Simulation summary

At the HSE06-D3(BJ) on r2SCAN+rVV10 geometries level, one HCl molecule on free-standing monolayer h-BN with a triangular nine-atom hole (six B and three N) whose 9 rim atoms each carry one H (at the physisorption minimum) (remark: the molecule can also react with the sheet) shows a theoretical E_gap(Γ) for a sheet supercell of 96 atoms of 5.46 eV.